First-principles data

[r2SCAN+U] nickel platinum iridium oxide NiPtIrO6 (#163): mean phonon frequency (Ni) = 188 cm-1, mean phonon frequency (Pt) = 193 cm-1, mean phonon frequency (Ir) = 193 cm-1, mean phonon frequency (O) = 484 cm-1
[r2SCAN+rVV10] CH2N4 (#1): mean phonon frequency (C) = 892 cm-1, mean phonon frequency (H) = 1657 cm-1, mean phonon frequency (N) = 714 cm-1
[r2SCAN meta-GGA] cubic antiperovskite Ca3SbN: mean phonon frequency (Ca) = 183 cm-1, mean phonon frequency (Sb) = 96 cm-1, mean phonon frequency (N) = 378 cm-1
[r2SCAN+rVV10] ScPSe2S2 (#2): mean phonon frequency (Sc) = 200 cm-1, mean phonon frequency (P) = 391 cm-1, mean phonon frequency (Se) = 143 cm-1, mean phonon frequency (S) = 248 cm-1
[r2SCAN+U] lanthanum aluminum vanadium oxide La2AlVO6 (#14): mean phonon frequency (La) = 130 cm-1, mean phonon frequency (Al) = 418 cm-1, mean phonon frequency (V) = 322 cm-1, mean phonon frequency (O) = 415 cm-1
[r2SCAN meta-GGA] strontium rhodium boride SrRh2B2 (#70): mean phonon frequency (Sr) = 126 cm-1, mean phonon frequency (Rh) = 188 cm-1, mean phonon frequency (B) = 488 cm-1
[r2SCAN meta-GGA] HfTi2Ni3PdAs4 (#6): mean phonon frequency = 184 cm-1, Debye temperature of the mean phonon frequency = 352 K, widest phonon gap = 14 cm-1, zero point energy = 34.2 meV/atom, isochoric specific heat at 298 K = 0.298 J/(g K)
[r2SCAN+rVV10] GeP (R3m): mean phonon frequency = 242 cm-1, Debye temperature of the mean phonon frequency = 464 K, widest phonon gap = 84 cm-1, zero point energy = 45.0 meV/atom, isochoric specific heat at 298 K = 0.421 J/(g K)